Calculated properties

When the recoil ejection of F from the surface of F-substituted Cl:Si(100)-(2×1) (1.7 F/nm² replacing Cl, originally one Cl per dimer atom) (T = 0 K, cell area A = 1.18 nm², E_recoil = 6.889 eV, outward and ⊥ surface, F bound to 1 surface Si, height −0.44 Å relative to the topmost atom, single trajectory) is calculated with r²SCAN molecular dynamics, the height gained by the fluorine atom after 6.74 fs is 0.53 Å, the height gained by the fluorine atom after 14.89 fs is 1.06 Å, the height gained by the fluorine atom after 25.29 fs is 1.59 Å, the height gained by the fluorine atom after 36.22 fs is 2.02 Å, the height gained by the fluorine atom after 52.19 fs is 2.53 Å and the height gained by the fluorine atom after 70.47 fs is 3.04 Å.
We ran r²SCAN molecular dynamics on the recoil ejection of F from the surface of SiO2(101) (α-cristobalite) with a surface F density of 4.9 nm⁻² (single trajectory, topmost F bonded to 1 surface Si atom and given 8.315 eV of kinetic energy along the outward normal, 1.63 nm² supercell, T = 0 K) and found that its height gained by the fluorine atom after 6.14 fs is 0.53 Å, its height gained by the fluorine atom after 13.64 fs is 1.06 Å, its height gained by the fluorine atom after 23.45 fs is 1.58 Å, its height gained by the fluorine atom after 33.95 fs is 2.01 Å, its height gained by the fluorine atom after 49.29 fs is 2.51 Å and its height gained by the fluorine atom after 66.99 fs is 3.00 Å.
We ran r²SCAN molecular dynamics on the recoil ejection of F from the surface of rearranged form of fluorinated β-Ga2O3(010), with terminal F and bridging F (kick along the outward normal to the F atom, which has 1 F-Ga bond to the surface and is outermost, 1.37 nm² cell at 0 K, one trajectory after a recoil of 5.731 eV) and found that its height gained by the fluorine atom after 7.49 fs is 0.53 Å, its height gained by the fluorine atom after 17.21 fs is 1.06 Å, its height gained by the fluorine atom after 31 fs is 1.58 Å, its height gained by the fluorine atom after 48.72 fs is 2.07 Å and its height gained by the fluorine atom after 69.72 fs is 2.52 Å.
We ran r²SCAN molecular dynamics on the recoil ejection of F from the surface of fluorinated MgO(111), with 13.1 bridging F per nm² (PKA: outermost F with 3 F–Mg bonds to the surface, E_PKA = 9.176 eV, direction: outward normal, cell: 0.91 nm², temperature: 0 K, one trajectory) (remark: the fragment may still share charge with the slab where its flight was stopped) and found that its height gained by the fluorine atom after 5.68 fs is 0.54 Å, its height gained by the fluorine atom after 11.91 fs is 1.07 Å, its height gained by the fluorine atom after 17.83 fs is 1.52 Å, its height gained by the fluorine atom after 26.1 fs is 2.05 Å, its height gained by the fluorine atom after 35.95 fs is 2.58 Å and its height gained by the fluorine atom after 45.47 fs is 3.02 Å.